MACE-MPA-0+D3(BJ) (machine-learned potential) gives ScSbSe2Te in R3m a shear modulus (VRH average) of 20.75 GPa, a Young's modulus (Voigt–Reuss–Hill average) of 51.64 GPa, an elastic stiffness c11 of 70.29 GPa, an elastic stiffness c12 of 15.46 GPa, an elastic stiffness c13 of 16.46 GPa and an elastic stiffness c33 of 65.86 GPa.
MACE-MPA-0+D3(BJ) (machine-learned potential) gives W3MoS4TeSe3 in Pm a shear modulus (VRH average) of 37.46 GPa, a Young's modulus (Voigt–Reuss–Hill average) of 93.15 GPa, a highest Γ-point phonon frequency of the simulation cell of 395.5 cm^-1 and a ν_VRH of 0.243.